Calculated properties

KSc2InS4 (P2/m)
functional: r2SCAN
volume per atom: 22.8 Å³ per atom

Li2Ag4Te3 (P2/c)
functional: r2SCAN+D4
theoretical band gap: 0.66 eV

KZr$_{5}$N$_{6}$ (P$\bar{3}$m1, No. 164)
functional: linear response in r2SCAN
e-ph coupling parameter λ from the r²SCAN meta-GGA: 0.87

arsenic(III) sulfide (P6$_{3}$, No. 173), temperature: 600, bands: hse06, carriers: electrons, doping: 21
functional: strained cells' levels (r2SCAN, without spin-orbit coupling)
electron deformation potential: 1.6 eV

GeO2 (Pn-3m)
functional: B3LYP
enthalpy of formation: -1.35 eV per atom
experimental value: GeO2 (phase not stated): formation enthalpy -580 kJ/mol (298 K)

LiCr(TeO3)2 (P3)
functional: a learned potential, harmonic, on a structure that the potential relaxed and DFT didn't
lowest zone-center optical phonon frequency (MLIP, imaginary shown as negative): 104 1/cm
maximum phonon frequency at Γ from a machine-learned interatomic potential (no NAC): 862 1/cm
lowest phonon frequency at cell-doubling wavevectors from a machine-learning potential (negative if imaginary): 39 1/cm
frequency of the most unstable phonon mode with a machine-learned interatomic potential (negative, or 0 if all modes are stable): 0 1/cm
highest phonon wavenumber calculated with a machine-learning force field: 889 1/cm
mean phonon frequency ⟨ω⟩ (MLIP): 368 1/cm

Al$_{2}$VS$_{4}$ (P$\bar{3}$m1, No. 164)
functional: HSE06
theoretical band gap: 1.88 eV

LaBiO$_{2}$S (Cmcm, No. 63)
functional: Meep, on r2SCAN with the gap of HSE06
zone efficiency of a planar lens at 633 nm: 67 %

half-Heusler HfNiSi, temperature: 300
functional: r2SCAN
lattice thermal conductivity along the most conductive direction at 300 K (BTE, r2SCAN): 29.94 W/mK
r2SCAN-BTE orientationally averaged lattice thermal conductivity at 300 K in the isotopically pure limit: 30.40 W/mK
Γ$_{4ph}$/Γ$_{total}$ of heat-carrying phonons at 300 K (r2SCAN, BTE): 3.6 %
Λ at κ$_{cum}$/κ$_{L}$ = 0.5 (r2SCAN phonon BTE, 300 K): 462.3 nm
lattice thermal conductivity along the a axis at 300 K from the Boltzmann transport equation with r2SCAN: 29.94 W/mK
κ$_{lat}$,b (300 K, BTE, r2SCAN): 29.94 W/mK

Ga$_{5}$AsTe$_{4}$ (R3m, No. 160)
functional: HSE06+D3
theoretical band gap: 0.79 eV

LiInGaAsTe2 (Imm2)
functional: r2SCAN
ion-clamped dielectric constant (r²SCAN): 8.12

Al4Rh2O9 (P63/mmc)
functional: HSE06
volume per atom: 9.5 Å³ per atom

cadmium silicon arsenide (P$\bar{4}$m2, No. 115)
functional: r2SCAN+rVV10
rigidity modulus: 30 GPa
modulus of elasticity: 79 GPa

BiCd$_{2}$SbI$_{4}$ (R3m, No. 160)
functional: HSE06
theoretical min. direct gap: 1.23 eV

KLa$_{3}$Lu$_{2}$Ti$_{2}$O$_{12}$ (Pn$\bar{3}$, No. 201)
functional: PBE0
high-frequency dielectric constant: 4.45
frequency of the lowest Γ-point optical mode: -49 1/cm
ω$_{max}$(Γ) with LO–TO splitting: 760 1/cm

calcium gallate (Pna2$_{1}$, No. 33)
functional: HSE06 with spin-orbit coupling where it matters
conduction-band effective mass: 0.38 m_e

RbNd$_{2}$AuO$_{5}$ (P4/mbm, No. 127), temperature: 300
functional: Boltzmann equation in PET-OMat, on a structure that the potential relaxed and DFT didn't
MLIP-BTE fraction of phonon thermal conductivity arising from intermode tunneling at 300 K: 19.31 %
relative contribution of four-phonon processes to the scattering of heat-carrying modes at 300 K, from the Boltzmann transport equation with a machine-learned potential: 12.9 %
phonon MFP at 50% of cumulative κ$_{L}$ at 300 K from the Boltzmann transport equation with an MLIP: 6.0 nm
lattice thermal conductivity κ$_{a}$ at 300 K (Boltzmann transport, ML potential): 1.83 W/mK
MLIP-BTE κ$_{l}$ ∥ b at 300 K: 1.83 W/mK
κ$_{ph}$ ∥ c (300 K, BTE, ML potential): 2.96 W/mK

Ra$_{2}$SiO$_{4}$ (Pnma, No. 62)
functional: r2SCAN
average sound velocity v$_{m}$: 2.46 km s⁻¹
longitudinal sound velocity along the fastest direction: 4.42 km s⁻¹
slowest speed of sound in any crystal direction: 1.94 km s⁻¹
polycrystalline acoustic impedance: 30.7 MRayl
minimum lattice thermal conductivity at 300 K (Cahill model): 0.67 W/mK

Sr$_{2}$Pr$_{3}$As$_{4}$Br (P6$_{3}$/mmc, No. 194)
functional: r2SCAN+rVV10
enthalpy of formation: -1.78 eV per atom

InTi$_{2}$O$_{5}$ (C2/m, No. 12)
functional: revTPSS
ρ$_{calc}$: 4.77 g/cm³

Mg$_{2}$Mn$_{3}$O$_{8}$ (C2/m, No. 12)
functional: r2SCAN
enthalpy of formation: -2.35 eV per atom

LuPtP (F-43m)
functional: HSE06
remark: without spin-orbit coupling
theoretical band gap: 0.00 eV

Ba$_{2}$WO$_{5}$ (Cmc2$_{1}$, No. 36)
functional: r2SCAN, for one domain at 0 K
magnitude of d$_{33}$ along [001]: 28.7 pC/N

Mg$_{3}$VO$_{4}$ (Pm$\bar{3}$m, No. 221), temperature: 300
functional: Boltzmann equation in the hybrid HSE06
average phonon broadening relative to mode frequency at 300 K from the BTE with the HSE06 hybrid functional: 0.73 %
HSE06 BTE fraction of phonon thermal conductivity arising from intermode tunneling at 300 K: 1.38 %